Relaxed structures from a DFT study of H on Se's site in Ge4Se3S (P-1)

They can include metastable forms and reference structures, such as a clean host or a free molecule. Learned potentials proposed many of the starting structures, and made any amorphous part.

A periodic cell (Ge32HS8Se23, charge +1), relaxed in r2SCAN+rVV10 with forces of up to 0.10 eV/Å left:
64
Lattice="-11.7588 0.0165 -0.0215 3.5389 -2.9523 -10.8487 -3.7098 -11.5476 0.0072" pbc="T T T"
Ge -5.829 -13.434 -9.56
Ge -7.097 -7.682 -9.59
Ge -11.547 -13.412 -9.515
Ge -1.157 -7.669 -9.55
Ge -4.546 -4.818 -9.467
Ge 1.376 -4.724 -9.476
Ge -9.286 -10.76 -9.439
Ge -3.396 -10.492 -9.416
H -10.885 -11.632 -9.305
Se -5.911 -10.892 -9.265
Se -9.601 -8.159 -9.263
Se -3.671 -7.97 -9.253
Se -7.088 -5.119 -9.258
Se -1.17 -5.136 -9.252
Se -8.343 -13.811 -9.243
Se -2.37 -13.698 -9.231
S -8.874 -10.97 -7.095
Se -6.611 -7.983 -7.078
S -9.977 -5.132 -7.129
S -4.106 -5.115 -7.092
Se -1.69 -2.205 -7.068
Se -7.56 -2.143 -7.051
S -3.062 -10.866 -6.998
Se -0.726 -7.921 -7.004
Ge -6.491 -10.514 -6.765
Ge -9.948 -7.567 -6.781
Ge -4.089 -7.526 -6.756
Ge -1.701 -4.756 -6.758
Ge -7.605 -4.73 -6.768
Ge -2.887 -13.289 -6.732
Ge -5.036 -1.823 -6.723
Ge -0.924 -10.259 -5.991
Ge -4.47 -9.748 -4.176
Ge -7.953 -6.93 -4.201
Ge -2.06 -6.807 -4.171
Ge -5.451 -3.945 -4.159
Ge -3.129 -1.173 -4.158
Ge -10.226 -9.751 -4.131
Ge 0.424 -3.931 -4.141
Ge -8.974 -1.152 -4.14
Se -4.325 -12.278 -3.854
S -2.021 -9.306 -3.897
Se -11.309 -6.456 -3.855
Se -5.431 -6.5 -3.9
Se -10.177 -12.279 -3.832
S -7.862 -9.35 -3.828
S -3.063 -3.579 -3.8
S -8.94 -3.547 -3.832
Se -10.753 -9.34 -1.667
Se -4.868 -9.344 -1.68
Se -8.377 -6.451 -1.683
Se -2.511 -6.473 -1.656
Se -5.97 -3.604 -1.655
Se -11.872 -3.54 -1.666
Se -9.425 -0.662 -1.666
Se -3.537 -0.688 -1.649
Ge -13.238 -9.708 -1.463
Ge -7.383 -9.705 -1.434
Ge -10.868 -6.802 -1.351
Ge -5.017 -6.814 -1.413
Ge -8.494 -3.923 -1.444
Ge -2.628 -3.928 -1.415
Ge -6.027 -1.078 -1.314
Ge -0.19 -1.022 -1.349

A periodic cell (Ge32HS8Se23, charge -1), relaxed in r2SCAN+rVV10 with forces of up to 0.34 eV/Å left:
64
Lattice="-11.7588 0.0165 -0.0215 3.5389 -2.9523 -10.8487 -3.7098 -11.5476 0.0072" pbc="T T T"
Ge -6.947 -7.641 -9.56
Ge -5.839 -13.512 -9.507
Ge -1.058 -7.764 -9.514
Ge -4.55 -4.808 -9.462
Ge -9.144 -10.613 -9.441
Ge 1.328 -4.749 -9.429
Se -9.42 -8.072 -9.257
Se -7.075 -5.113 -9.252
Se -8.402 -13.834 -9.238
Ge -0.317 -12.329 -9.17
Se -5.804 -10.976 -9.245
Ge -3.242 -10.687 -9.23
Se -3.538 -8.129 -9.2
Se -1.184 -5.225 -9.227
Se -2.621 -13.794 -9.144
H -10.696 -10.85 -9.07
S -8.725 -10.956 -7.077
Se -0.611 -8.205 -7.082
Se -6.501 -8.033 -7.056
S -9.98 -5.179 -7.094
S -4.103 -5.189 -7.086
Se -7.623 -2.141 -7.108
Se -1.834 -2.302 -6.984
S -3.049 -10.993 -6.878
Ge -12.388 -10.824 -6.892
Ge -6.359 -10.588 -6.771
Ge -9.891 -7.633 -6.782
Ge -7.614 -4.708 -6.798
Ge -8.806 -13.359 -6.75
Ge -4.004 -7.597 -6.726
Ge -1.728 -4.845 -6.746
Ge 0.68 -1.895 -6.68
Ge -12.738 -12.64 -4.2
Ge -7.943 -6.928 -4.174
Ge -5.456 -3.932 -4.152
Ge -10.285 -9.712 -4.148
Ge -4.358 -9.723 -4.087
Ge -2.057 -6.953 -4.084
Ge 0.416 -3.971 -4.126
Ge -3.134 -1.148 -4.129
Se -5.412 -6.487 -3.874
Se -4.336 -12.278 -3.786
Se -10.231 -12.25 -3.845
S -7.865 -9.334 -3.81
Se -11.295 -6.509 -3.85
S -8.967 -3.555 -3.839
S -3.074 -3.566 -3.77
S -1.987 -9.345 -3.718
Se -8.344 -6.444 -1.671
Se -6 -3.576 -1.662
Se -10.768 -9.355 -1.634
Se -4.917 -9.339 -1.608
Se -2.513 -6.459 -1.582
Se -11.867 -3.559 -1.647
Se -9.458 -0.654 -1.646
Se -3.59 -0.657 -1.638
Ge -8.52 -3.91 -1.473
Ge -7.447 -9.665 -1.437
Ge -5.032 -6.802 -1.37
Ge -2.627 -3.917 -1.39
Ge -13.302 -9.678 -1.337
Ge -10.84 -6.83 -1.337
Ge -6.09 -1.04 -1.347
Ge -0.194 -1.038 -1.284

A periodic cell (Ge32HS8Se23, atomic moments summing to 0.5 μB), relaxed in r2SCAN+rVV10:
64
Lattice="-11.7588 0.0165 -0.0215 3.5389 -2.9523 -10.8487 -3.7098 -11.5476 0.0072" pbc="T T T"
Ge -7.011 -7.679 -9.593
Ge -1.114 -7.686 -9.587
Ge -5.804 -13.476 -9.544
Ge -4.53 -4.817 -9.48
Ge 1.382 -4.715 -9.484
Ge -9.296 -10.756 -9.402
Ge -3.37 -10.569 -9.391
Ge -11.669 -12.506 -9.281
Se -5.878 -10.927 -9.264
Se -9.494 -8.151 -9.287
Se -7.067 -5.119 -9.284
Se -8.337 -13.823 -9.24
Se -2.44 -13.732 -9.21
Se -3.612 -8.024 -9.247
Se -1.161 -5.164 -9.247
H -0.53 -11.18 -8.305
S -8.775 -10.974 -7.082
Se -0.656 -8.077 -7.097
Se -6.548 -7.993 -7.074
S -9.95 -5.167 -7.145
S -4.092 -5.138 -7.098
Se -7.523 -2.116 -7.074
S -3.06 -10.922 -6.998
Se -1.727 -2.249 -7.039
Ge -6.403 -10.531 -6.76
Ge -9.889 -7.611 -6.818
Ge -4.038 -7.547 -6.75
Ge -1.701 -4.791 -6.757
Ge -7.583 -4.721 -6.834
Ge -2.927 -13.371 -6.744
Ge -5.004 -1.829 -6.734
Ge -0.73 -10.574 -6.588
Ge -7.931 -6.932 -4.186
Ge -5.44 -3.93 -4.161
Ge -10.207 -9.732 -4.143
Ge -4.352 -9.736 -4.13
Ge -2.03 -6.928 -4.141
Ge 0.439 -3.971 -4.142
Ge -8.997 -1.14 -4.148
Ge -3.115 -1.148 -4.142
Se -11.283 -6.5 -3.855
Se -5.408 -6.489 -3.907
Se -10.184 -12.272 -3.833
Se -4.304 -12.281 -3.837
S -1.951 -9.354 -3.816
S -7.825 -9.343 -3.815
S -8.934 -3.559 -3.833
S -3.053 -3.562 -3.802
Se -10.737 -9.36 -1.664
Se -8.342 -6.455 -1.677
Se -11.859 -3.555 -1.673
Se -5.969 -3.588 -1.662
Se -4.861 -9.337 -1.646
Se -2.491 -6.471 -1.638
Se -9.423 -0.672 -1.647
Se -3.535 -0.676 -1.641
Ge -13.263 -9.69 -1.452
Ge -8.492 -3.925 -1.456
Ge -7.377 -9.689 -1.426
Ge -4.998 -6.802 -1.414
Ge -2.613 -3.93 -1.424
Ge -10.837 -6.837 -1.336
Ge -6.04 -1.056 -1.334
Ge -0.183 -1.037 -1.336

A periodic cell (Ge32HS8Se23, charge +1), relaxed in r2SCAN+rVV10:
64
Lattice="-11.7588 0.0165 -0.0215 3.5389 -2.9523 -10.8487 -3.7098 -11.5476 0.0072" pbc="T T T"
Ge -11.749 -13.435 -9.516
Ge -5.912 -13.425 -9.511
Ge -6.939 -7.654 -9.514
Ge -1.082 -7.681 -9.498
Ge -9.327 -10.569 -9.393
Ge -3.458 -10.571 -9.438
Ge -4.49 -4.806 -9.375
Ge 1.373 -4.815 -9.439
Se -8.404 -13.824 -9.202
Se -2.5 -13.826 -9.247
Se -5.98 -10.899 -9.198
Se -0.09 -10.913 -9.191
Se -9.441 -8.038 -9.231
Se -3.583 -8.031 -9.211
Se -7.014 -5.121 -9.24
Se -1.149 -5.147 -9.206
S -3.001 -10.938 -7.076
S -9.94 -5.154 -7.092
S -8.887 -10.919 -7.043
Se -6.525 -7.985 -7.003
Se -0.649 -7.998 -6.985
S -4.057 -5.156 -7.012
Se -7.634 -2.208 -7.001
Se -1.741 -2.219 -7.021
Ge -2.925 -13.36 -6.753
Ge -7.558 -4.76 -6.751
Ge -8.819 -13.34 -6.71
Ge -6.493 -10.531 -6.715
Ge -0.623 -10.547 -6.714
Ge -9.877 -7.562 -6.728
Ge -4.006 -7.584 -6.707
Ge -1.668 -4.75 -6.717
Ge -1.997 -6.936 -4.221
Ge -11.286 -3.959 -4.197
Ge -9.043 -1.245 -4.229
Ge -10.38 -9.716 -4.059
Ge -4.436 -9.687 -4.15
Ge -7.928 -6.951 -4.124
Ge -5.387 -3.987 -4.127
Ge -3.143 -1.179 -4.097
Se -4.338 -12.237 -3.909
S -2.036 -9.359 -3.753
Se -11.247 -6.48 -3.849
Se -5.383 -6.523 -3.81
S -8.893 -3.598 -3.844
S -2.983 -3.601 -3.761
Se -10.333 -12.237 -3.666
S -7.974 -9.36 -3.741
H -9.814 -1.069 -2.516
Se -11.746 -3.449 -1.694
Se -4.966 -9.379 -1.648
Se -10.943 -9.23 -1.573
Se -2.413 -6.537 -1.641
Se -8.327 -6.408 -1.617
Se -5.906 -3.618 -1.636
Ge -11.373 -0.947 -1.646
Se -3.528 -0.719 -1.593
Ge -7.469 -9.714 -1.379
Ge -13.463 -9.164 -1.39
Ge -8.435 -3.882 -1.446
Ge -2.492 -3.853 -1.401
Ge -4.971 -6.857 -1.301
Ge -10.838 -6.697 -1.316
Ge -6.018 -1.126 -1.193

A periodic cell (Ge32HS8Se23, charge -1), relaxed in r2SCAN+rVV10 with forces of up to 0.21 eV/Å left:
64
Lattice="-11.7588 0.0165 -0.0215 3.5389 -2.9523 -10.8487 -3.7098 -11.5476 0.0072" pbc="T T T"
Ge -11.766 -13.424 -9.647
Ge -5.845 -13.463 -9.509
Ge -9.307 -10.58 -9.49
Ge -6.957 -7.677 -9.543
Ge -1.074 -7.657 -9.499
Ge 1.324 -4.779 -9.455
Ge -3.398 -10.582 -9.433
Ge -4.478 -4.826 -9.423
Se -8.37 -13.833 -9.301
Se -2.511 -13.797 -9.237
Se -5.918 -10.928 -9.236
Se -0.061 -10.918 -9.221
Se -9.453 -8.041 -9.229
Se -3.569 -8.045 -9.204
Se -7.014 -5.144 -9.247
Se -1.202 -5.127 -9.206
S -8.846 -10.937 -7.122
S -2.962 -10.945 -7.054
S -9.961 -5.109 -7.088
Se -7.622 -2.204 -7.118
Se -6.524 -8.001 -7.036
Se -0.639 -7.974 -7.003
S -4.082 -5.155 -7.042
Se -1.738 -2.211 -7.005
Ge -8.818 -13.363 -6.803
Ge -6.469 -10.555 -6.751
Ge -7.583 -4.721 -6.768
Ge -2.879 -13.353 -6.696
Ge -12.349 -10.549 -6.693
Ge -4.015 -7.576 -6.699
Ge -9.892 -7.523 -6.72
Ge -1.689 -4.754 -6.715
Ge -10.138 -9.633 -4.173
Ge -6.811 -12.647 -4.07
Ge -4.343 -9.743 -4.132
Ge -2.01 -6.909 -4.131
Ge -7.889 -6.84 -4.138
Ge -5.45 -3.908 -4.146
Ge 0.418 -3.815 -4.057
Ge -12.684 -12.3 -4.028
Se -10.137 -12.2 -4.02
Se -11.262 -6.412 -3.866
S -1.983 -9.338 -3.848
S -7.77 -9.247 -3.808
Se -5.381 -6.452 -3.836
S -3.074 -3.526 -3.756
Se -4.298 -12.269 -3.712
S -9.008 -3.25 -3.706
Ge -13.032 -10.596 -1.864
Se -10.693 -9.368 -1.723
Se -8.375 -6.33 -1.654
Se -6.006 -3.498 -1.679
Se -4.842 -9.321 -1.643
Se -2.46 -6.503 -1.636
Se -11.903 -3.603 -1.597
Se -3.659 -0.622 -1.612
H -10.402 -1.057 -1.515
Ge -6.188 -0.952 -1.537
Ge -7.391 -9.622 -1.422
Ge -10.867 -6.841 -1.377
Ge -2.638 -3.979 -1.379
Ge -8.523 -3.777 -1.42
Ge -4.96 -6.82 -1.331
Ge -0.203 -1.114 -1.167

A periodic cell (Ge32HS8Se23, atomic moments summing to 0.5 μB), relaxed in r2SCAN+rVV10:
64
Lattice="-11.7588 0.0165 -0.0215 3.5389 -2.9523 -10.8487 -3.7098 -11.5476 0.0072" pbc="T T T"
Ge -6.966 -7.633 -9.564
Ge -11.785 -13.412 -9.524
Ge -5.912 -13.413 -9.518
Ge -9.342 -10.57 -9.463
Ge -3.464 -10.552 -9.451
Ge -1.09 -7.662 -9.516
Ge 1.373 -4.803 -9.454
Ge -4.495 -4.789 -9.384
Se -8.409 -13.806 -9.2
Se -2.524 -13.805 -9.23
Se -5.982 -10.893 -9.211
Se -0.106 -10.903 -9.196
Se -9.462 -8.019 -9.247
Se -3.593 -8.016 -9.213
Se -7.017 -5.105 -9.245
Se -1.146 -5.13 -9.205
S -8.893 -10.899 -7.062
S -3.011 -10.914 -7.077
S -9.944 -5.148 -7.097
Se -6.546 -7.969 -7.039
Se -0.662 -7.987 -7.004
S -4.063 -5.133 -7.023
Se -7.634 -2.2 -7.001
Se -1.752 -2.204 -7.01
Ge -7.566 -4.766 -6.751
Ge -8.814 -13.303 -6.705
Ge -2.951 -13.329 -6.732
Ge -6.508 -10.508 -6.724
Ge -0.631 -10.523 -6.714
Ge -9.891 -7.56 -6.742
Ge -4.03 -7.565 -6.701
Ge -1.674 -4.744 -6.702
Ge -8.969 -1.327 -4.345
Ge -4.41 -9.668 -4.155
Ge -10.35 -9.737 -4.063
Ge -7.951 -6.935 -4.102
Ge -2.067 -6.901 -4.11
Ge -11.304 -3.992 -4.125
Ge -5.389 -3.942 -4.112
Ge -3.112 -1.14 -4.068
Se -4.286 -12.195 -3.866
S -8.875 -3.677 -3.883
Se -11.294 -6.524 -3.84
Se -5.411 -6.489 -3.821
S -2.999 -3.546 -3.758
Se -10.262 -12.282 -3.741
S -7.951 -9.346 -3.742
S -2.048 -9.319 -3.744
H -9.712 -1.208 -2.621
Se -4.933 -9.352 -1.65
Se -11.735 -3.514 -1.661
Ge -11.14 -0.87 -1.668
Se -10.907 -9.359 -1.597
Se -8.385 -6.416 -1.606
Se -2.455 -6.444 -1.613
Se -5.92 -3.613 -1.627
Se -3.545 -0.679 -1.582
Ge -8.47 -3.886 -1.482
Ge -13.457 -9.717 -1.41
Ge -7.446 -9.687 -1.374
Ge -2.497 -3.884 -1.378
Ge -10.918 -6.814 -1.326
Ge -4.972 -6.822 -1.315
Ge -6.043 -1.102 -1.252

A periodic cell (Ge32HS8Se23, charge +1), relaxed in r2SCAN+rVV10:
64
Lattice="-11.7588 0.0165 -0.0215 3.5389 -2.9523 -10.8487 -3.7098 -11.5476 0.0072" pbc="T T T"
Ge -5.972 -13.345 -9.719
Ge -6.961 -7.731 -9.552
Ge -3.382 -10.546 -9.466
Ge -1.06 -7.672 -9.512
Ge -4.53 -4.799 -9.489
Ge -11.824 -13.615 -9.39
Ge 1.299 -4.786 -9.43
Se -5.919 -10.838 -9.278
Ge -9.252 -10.696 -9.335
Se -7.049 -5.181 -9.304
Se -8.463 -13.807 -9.224
Se -9.44 -8.135 -9.19
Se -3.551 -8.019 -9.228
Se -1.192 -5.141 -9.213
Se -2.553 -13.811 -9.112
Se 0.03 -11.144 -8.922
H -7.904 -2.828 -7.684
S -9.923 -5.13 -7.103
S -4.095 -5.141 -7.098
Se -1.891 -2.161 -7.117
S -8.626 -10.995 -6.983
S -3.013 -10.848 -7.042
Se -0.622 -7.969 -6.998
Se -6.496 -7.926 -7.045
Ge -7.628 -4.458 -6.942
Ge -8.27 -13.331 -6.655
Ge -6.28 -10.441 -6.744
Ge -9.843 -7.554 -6.714
Ge -3.992 -7.536 -6.724
Ge -1.744 -4.732 -6.728
Ge -3.026 -13.209 -6.593
Ge -12.404 -10.458 -6.539
Ge -7.929 -6.9 -4.154
Ge -10.227 -9.732 -4.146
Ge -4.394 -9.696 -4.093
Ge -2.044 -6.9 -4.122
Ge 0.428 -3.953 -4.126
Ge -5.462 -3.938 -4.138
Ge -3.128 -1.174 -4.103
Ge -9.039 -1.129 -4.124
Se -10.232 -12.28 -3.892
Se -11.28 -6.476 -3.855
Se -4.342 -12.266 -3.844
S -7.847 -9.32 -3.799
S -1.992 -9.323 -3.784
Se -5.404 -6.493 -3.85
S -3.059 -3.566 -3.782
S -8.943 -3.529 -3.822
Se -10.79 -9.338 -1.657
Se -8.351 -6.442 -1.655
Se -11.851 -3.569 -1.657
Se -3.578 -0.667 -1.662
Se -9.458 -0.647 -1.653
Se -4.886 -9.347 -1.597
Se -2.47 -6.457 -1.611
Se -5.972 -3.578 -1.641
Ge -13.314 -9.651 -1.428
Ge -7.41 -9.67 -1.435
Ge -8.491 -3.913 -1.438
Ge -2.607 -3.928 -1.4
Ge -6.084 -1.053 -1.389
Ge -10.854 -6.796 -1.35
Ge -4.972 -6.806 -1.348
Ge -0.192 -1.065 -1.318

A periodic cell (Ge32HS8Se23, charge -1), relaxed in r2SCAN+rVV10 with forces of up to 0.20 eV/Å left:
64
Lattice="-11.7588 0.0165 -0.0215 3.5389 -2.9523 -10.8487 -3.7098 -11.5476 0.0072" pbc="T T T"
Ge -5.796 -13.447 -9.563
Ge -9.458 -10.486 -9.596
Ge -6.945 -7.646 -9.569
Ge -0.98 -7.732 -9.518
Ge -4.501 -4.82 -9.502
Se -8.321 -13.816 -9.384
Ge -3.364 -10.637 -9.42
Ge 1.473 -4.778 -9.374
Se -5.926 -10.92 -9.286
Se -0.124 -10.851 -9.27
Se -3.509 -8.104 -9.27
Se -9.458 -7.962 -9.281
Se -1.077 -5.108 -9.255
Se -7.01 -5.139 -9.21
Se -1.885 -13.83 -8.936
Ge -7.808 -2.368 -7.508
S -8.902 -10.895 -7.224
Se -6.497 -8.026 -7.084
S -4.036 -5.164 -7.137
Se -1.753 -2.211 -7.086
Ge -9.069 -13.26 -7.036
S -2.965 -10.932 -7.042
Se -0.635 -7.938 -7.01
S -9.933 -5.225 -7.043
Ge -12.303 -10.493 -6.85
Ge -6.515 -10.577 -6.834
Ge -9.866 -7.606 -6.765
Ge -3.981 -7.578 -6.783
Ge -1.651 -4.761 -6.806
Ge -7.615 -4.734 -6.718
Ge -2.957 -13.333 -6.628
H -12.258 -13.121 -6.317
Ge -10.268 -9.709 -4.198
Ge -4.354 -9.724 -4.158
Ge -7.915 -6.918 -4.239
Ge -2.036 -6.933 -4.181
Ge -5.48 -3.958 -4.218
Ge 0.389 -3.943 -4.157
Ge -3.178 -1.145 -4.183
Ge -12.821 -12.603 -4.08
Se -10.268 -12.252 -3.915
Se -4.351 -12.277 -3.853
S -7.864 -9.354 -3.871
Se -11.287 -6.478 -3.875
Se -5.406 -6.497 -3.88
S -1.968 -9.34 -3.793
S -3.086 -3.56 -3.842
S -9 -3.494 -3.839
Se -4.895 -9.372 -1.671
Se -10.773 -9.335 -1.697
Se -8.348 -6.428 -1.712
Se -2.487 -6.441 -1.676
Se -11.888 -3.55 -1.681
Se -6.007 -3.566 -1.712
Se -3.591 -0.662 -1.68
Se -9.479 -0.657 -1.595
Ge -7.427 -9.672 -1.506
Ge -8.516 -3.905 -1.477
Ge -2.654 -3.907 -1.465
Ge -13.3 -9.641 -1.417
Ge -4.98 -6.853 -1.354
Ge -10.837 -6.802 -1.368
Ge -6.098 -1.045 -1.418
Ge -0.243 -1.042 -1.332

A periodic cell (Ge32HS8Se23, atomic moments summing to 0.5 μB), relaxed in r2SCAN+rVV10 with forces of up to 0.14 eV/Å left:
64
Lattice="-11.7588 0.0165 -0.0215 3.5389 -2.9523 -10.8487 -3.7098 -11.5476 0.0072" pbc="T T T"
Ge -5.819 -13.417 -9.558
Ge -6.952 -7.703 -9.61
Ge -1.045 -7.667 -9.538
Ge -4.5 -4.797 -9.525
Ge -9.257 -10.655 -9.44
Ge -3.346 -10.583 -9.43
Se -7.033 -5.152 -9.351
Ge 1.408 -4.807 -9.429
Se -8.344 -13.796 -9.324
Se -5.881 -10.883 -9.256
Se -9.457 -8.102 -9.29
Se -3.54 -8.045 -9.242
Se -1.133 -5.127 -9.241
Se -2.167 -13.869 -9.031
Se 0.074 -11.292 -9.023
Ge -11.578 -13.57 -7.81
S -8.75 -10.918 -7.081
Se -6.522 -7.953 -7.093
Se -0.613 -7.982 -7.051
S -9.893 -5.228 -7.102
S -4.089 -5.122 -7.135
Se -1.81 -2.204 -7.063
S -2.957 -10.93 -7.045
Ge -7.594 -4.609 -6.957
Ge -8.963 -13.292 -6.9
Ge -6.382 -10.507 -6.764
Ge -9.839 -7.637 -6.796
Ge -4.015 -7.519 -6.754
Ge -1.713 -4.74 -6.765
Ge -12.349 -10.497 -6.666
Ge -2.997 -13.342 -6.644
H -12.327 -12.946 -6.525
Ge -10.256 -9.715 -4.176
Ge -7.93 -6.913 -4.21
Ge -2.037 -6.935 -4.154
Ge 0.408 -3.957 -4.174
Ge -5.477 -3.941 -4.184
Ge -3.17 -1.158 -4.168
Ge -12.825 -12.617 -4.067
Ge -4.374 -9.724 -4.137
Se -10.271 -12.262 -3.906
Se -4.353 -12.278 -3.863
Se -11.28 -6.491 -3.884
Se -5.408 -6.498 -3.899
S -8.98 -3.505 -3.857
S -7.855 -9.324 -3.847
S -1.974 -9.349 -3.797
S -3.086 -3.571 -3.83
Se -4.881 -9.364 -1.651
Se -10.763 -9.346 -1.686
Se -8.35 -6.439 -1.71
Se -11.888 -3.564 -1.706
Se -5.999 -3.569 -1.686
Se -3.595 -0.666 -1.678
Se -2.492 -6.465 -1.65
Se -9.483 -0.654 -1.597
Ge -7.408 -9.679 -1.474
Ge -8.513 -3.91 -1.491
Ge -2.644 -3.927 -1.456
Ge -13.296 -9.645 -1.427
Ge -10.843 -6.812 -1.385
Ge -4.99 -6.838 -1.394
Ge -6.1 -1.044 -1.411
Ge -0.253 -1.054 -1.347

A periodic cell (Ge32HS8Se23, charge +1), relaxed in r2SCAN+rVV10:
64
Lattice="-11.7588 0.0165 -0.0215 3.5389 -2.9523 -10.8487 -3.7098 -11.5476 0.0072" pbc="T T T"
Ge -0.289 -13.235 -10.119
Ge -5.95 -13.379 -9.652
Ge -6.952 -7.593 -9.491
Ge -1.056 -7.648 -9.509
Ge -9.258 -10.596 -9.391
Ge -3.402 -10.539 -9.436
Ge -4.565 -4.814 -9.421
Ge 1.357 -4.759 -9.365
Se -5.927 -10.858 -9.265
Se -8.467 -13.819 -9.212
Se -9.427 -8.063 -9.165
Se -3.557 -8.011 -9.224
Se -1.165 -5.119 -9.2
Se -2.561 -13.767 -9.136
Se -0.028 -10.929 -9.111
Se -7.063 -5.079 -9.137
Se -1.859 -2.167 -7.068
S -8.682 -10.993 -7.017
S -3.014 -10.833 -7.013
Se -6.484 -7.957 -6.999
Se -0.643 -7.976 -6.985
S -4.062 -5.16 -7.043
S -9.989 -5.115 -7.029
H -7.864 -3.022 -7.015
Ge -6.321 -10.468 -6.752
Ge -8.316 -13.333 -6.699
Ge -3.975 -7.566 -6.716
Ge -9.886 -7.509 -6.681
Ge -1.704 -4.75 -6.715
Ge -2.978 -13.207 -6.608
Ge -12.378 -10.483 -6.648
Ge -7.645 -4.588 -6.644
Ge -7.909 -6.948 -4.161
Ge -5.449 -3.996 -4.177
Ge -10.222 -9.762 -4.137
Ge -4.333 -9.758 -4.14
Ge -2.044 -6.903 -4.105
Ge 0.423 -3.96 -4.098
Ge -9.013 -1.161 -4.111
Ge -3.125 -1.179 -4.092
Se -10.208 -12.302 -3.872
Se -4.309 -12.288 -3.817
S -7.848 -9.387 -3.762
S -1.97 -9.351 -3.788
Se -11.289 -6.478 -3.82
Se -5.396 -6.531 -3.808
S -8.944 -3.551 -3.795
S -3.044 -3.576 -3.779
Se -5.967 -3.614 -1.662
Se -10.784 -9.351 -1.636
Se -4.92 -9.315 -1.569
Se -8.347 -6.462 -1.636
Se -2.471 -6.452 -1.594
Se -11.839 -3.575 -1.611
Se -9.428 -0.675 -1.63
Se -3.552 -0.703 -1.628
Ge -13.286 -9.684 -1.446
Ge -7.467 -9.715 -1.401
Ge -8.477 -3.939 -1.402
Ge -2.608 -3.916 -1.389
Ge -6.061 -1.099 -1.364
Ge -10.841 -6.805 -1.308
Ge -4.979 -6.738 -1.296
Ge -0.153 -1.093 -1.302

A periodic cell (Ge32HS8Se23, atomic moments summing to 0.5 μB), relaxed in r2SCAN+rVV10 with forces of up to 0.18 eV/Å left:
64
Lattice="-11.7588 0.0165 -0.0215 3.5389 -2.9523 -10.8487 -3.7098 -11.5476 0.0072" pbc="T T T"
Ge -5.916 -13.419 -9.494
Ge -6.982 -7.729 -9.54
Ge -1.093 -7.693 -9.501
Ge 1.296 -4.804 -9.466
Ge -9.315 -10.63 -9.374
Ge -3.432 -10.574 -9.436
Ge -4.556 -4.775 -9.441
Se -7.069 -5.193 -9.286
Se -8.444 -13.788 -9.165
Se -2.415 -13.84 -9.182
Se -5.958 -10.893 -9.21
Se -9.484 -8.078 -9.246
Se -3.588 -8.04 -9.221
Se -1.212 -5.161 -9.212
Se -0.024 -11.158 -9.053
Ge -11.586 -13.696 -8.773
H -10.517 -13.149 -7.103
S -3.011 -10.938 -7.055
S -10.02 -5.178 -7.114
S -4.119 -5.144 -7.067
S -8.8 -10.836 -7.01
Se -0.65 -8.024 -7.001
Se -6.538 -7.947 -7.031
Ge -7.786 -4.399 -6.967
Se -1.751 -2.21 -7.012
Ge -9.877 -7.581 -6.753
Ge -2.943 -13.358 -6.71
Ge -8.89 -13.199 -6.652
Ge -6.427 -10.479 -6.7
Ge -4.027 -7.545 -6.722
Ge -1.737 -4.76 -6.718
Ge -12.399 -10.533 -6.644
Ge -7.949 -6.901 -4.159
Ge -5.476 -3.933 -4.158
Ge -10.261 -9.711 -4.133
Ge -4.372 -9.74 -4.122
Ge -2.052 -6.933 -4.135
Ge 0.396 -3.951 -4.13
Ge -9.061 -1.106 -4.115
Ge -3.129 -1.149 -4.137
Se -10.236 -12.26 -3.862
Se -11.297 -6.482 -3.851
Se -5.427 -6.491 -3.853
Se -4.307 -12.29 -3.835
S -1.98 -9.352 -3.778
S -7.873 -9.314 -3.794
S -3.085 -3.565 -3.807
S -8.976 -3.525 -3.829
Se -8.375 -6.435 -1.656
Se -11.882 -3.57 -1.664
Se -5.997 -3.573 -1.651
Se -4.886 -9.368 -1.631
Se -10.787 -9.341 -1.642
Se -2.498 -6.463 -1.631
Se -9.45 -0.661 -1.628
Se -3.569 -0.673 -1.629
Ge -8.519 -3.903 -1.454
Ge -13.309 -9.664 -1.413
Ge -7.404 -9.683 -1.419
Ge -4.996 -6.841 -1.357
Ge -2.645 -3.926 -1.428
Ge -6.071 -1.05 -1.351
Ge -10.874 -6.808 -1.348
Ge -0.204 -1.056 -1.321

A periodic cell (Ge32HS8Se23, charge +1), relaxed in r2SCAN+rVV10 with forces of up to 0.16 eV/Å left:
64
Lattice="-11.7588 0.0165 -0.0215 3.5389 -2.9523 -10.8487 -3.7098 -11.5476 0.0072" pbc="T T T"
Ge -5.988 -13.337 -9.689
Ge -7 -7.705 -9.674
Ge -3.407 -10.525 -9.494
Ge -1.078 -7.631 -9.52
Ge -4.52 -4.787 -9.547
Ge -9.237 -10.72 -9.383
Se -7.048 -5.146 -9.368
Ge 1.414 -4.884 -9.419
Se -8.477 -13.789 -9.311
Se -5.95 -10.794 -9.265
Se -9.474 -8.162 -9.256
Se -2.337 -13.881 -9.186
Se -3.574 -8.007 -9.222
Se -1.116 -5.103 -9.191
Se 0.017 -11.134 -9.078
Ge -11.783 -13.507 -8.34
S -2.929 -10.916 -7.098
Se -6.561 -7.818 -7.097
S -9.81 -5.274 -7.082
S -4.089 -5.112 -7.134
Se -1.986 -2.115 -7.103
S -8.681 -11.018 -7.012
Se -0.647 -7.952 -7.02
H -12.605 -13.102 -6.884
Ge -7.434 -5.131 -6.883
Ge -6.379 -10.445 -6.759
Ge -9.883 -7.688 -6.752
Ge -4.578 -1.866 -6.753
Ge -2.751 -13.268 -6.744
Ge -12.352 -10.458 -6.676
Ge -4.022 -7.488 -6.717
Ge -1.752 -4.645 -6.721
Ge -10.237 -9.738 -4.135
Ge -4.379 -9.704 -4.109
Ge -7.924 -6.924 -4.135
Ge -2.037 -6.914 -4.135
Ge 0.429 -3.951 -4.139
Ge -5.481 -3.927 -4.135
Ge -3.141 -1.16 -4.107
Ge -9.056 -1.093 -4.055
Se -10.238 -12.276 -3.854
Se -4.345 -12.274 -3.865
Se -11.275 -6.487 -3.874
Se -5.405 -6.494 -3.867
S -7.844 -9.328 -3.807
S -1.977 -9.334 -3.8
S -3.079 -3.562 -3.796
S -8.949 -3.517 -3.819
Se -10.777 -9.337 -1.652
Se -8.35 -6.438 -1.666
Se -11.877 -3.559 -1.677
Se -3.572 -0.673 -1.651
Se -4.867 -9.359 -1.618
Se -2.478 -6.466 -1.631
Se -5.973 -3.577 -1.633
Se -9.489 -0.635 -1.6
Ge -8.495 -3.907 -1.453
Ge -7.39 -9.676 -1.441
Ge -13.316 -9.631 -1.438
Ge -10.858 -6.802 -1.38
Ge -4.974 -6.831 -1.363
Ge -2.626 -3.936 -1.42
Ge -6.075 -1.052 -1.359
Ge -0.254 -1.038 -1.364
